Ba2SnSbAs (space group No. 11)
functional: r2SCAN+rVV10
nearest neighbours (Sn–As): 2.68 Å
nearest neighbours (Sn–Sb): 2.92 Å
nearest neighbours (Ba–As): 3.11 Å

Sr2RhPt3 (space group No. 166)
functional: DFT (r2SCAN)
mean Bader charge (Sr): 1.36 e
mean Bader charge (Rh): -0.46 e
mean Bader charge (Pt): -0.75 e

Sc3GaO6 (space group No. 36)
functional: r2SCAN + spin-orbit coupling
valence spin splitting: 0.00 meV
conduction spin splitting: 2 meV

PtPuBr6 (space group No. 12)
functional: hybrid DFT (HSE06)
theoretical least direct gap: 1.18 eV

PdCu5Ge2 (space group No. 55)
functional: DFT (r2SCAN)
interband ε2 (3 eV): 7.8
interband ε2 (5 eV): 7.7

CaV2O(PO4)2 (space group Pnma)
functional: r2SCAN+U
elastic constant (C44): 31.7 GPa
elastic constant (C55): 38.1 GPa
elastic constant (C66): 64.3 GPa

Ag2BiO3 (space group No. 52)
functional: DFT (r2SCAN)
formation energy: -0.63 eV per atom

BaPdAl3 (space group No. 63)
functional: DFT (r2SCAN)
wavelength (dip in reflectance): 440 nm
reflectance (dip in reflectance): 42 %

Ga2CrSbO8 (space group Cmmm)
functional: r2SCAN + spin-orbit coupling
orbital moments (spins along b, Cr): -0.013 μB
orbital moments (spins along c, Cr): -0.016 μB

CsScIn2Br6 (space group No. 14)
functional: r2SCAN+rVV10
mean Bader charge (Cs): 0.86 e
mean Bader charge (Sc): 1.92 e
mean Bader charge (In): 0.72 e
mean Bader charge (Br): -0.70 e

LaAgSe2 (space group No. 14)
functional: r2SCAN + spin-orbit coupling
valence spin splitting: 0.00 meV
valence spin splitting coefficient α: 0.00 eV Å
conduction spin splitting: 0.00 meV
conduction spin splitting coefficient α: 0.00 eV Å

C11H16N4O2S (space group No. 2)
functional: r2SCAN+rVV10
formation energy: -0.15 eV per atom

SnO(SeO3) (space group Ima2)
functional: r2SCAN shifted to the HSE06 gap
refractive index at long wavelengths: 1.86
electronic permittivity: 3.47
refractive index at 589 nm: 1.90
birefringence at long wavelengths: 0.066
birefringence at 589 nm: 0.074
Abbe number: 34

SrCa2Cl6 (space group No. 162)
functional: r2SCAN+rVV10
mean Bader charge (Sr): 1.66 e
mean Bader charge (Ca): 1.60 e
mean Bader charge (Cl): -0.81 e

La3Ni2Ir7 (space group R-3m)
functional: DFT (r2SCAN)
interband ε2 (3 eV): 17
interband ε2 (5 eV): 8.2

BaNi3Ga2 (space group No. 191)
functional: DFT (r2SCAN)
elastic constant (C11): 144 GPa
elastic constant (C12): 60.6 GPa
elastic constant (C13): 77.5 GPa
elastic constant (C33): 179 GPa
elastic constant (C44): 49.7 GPa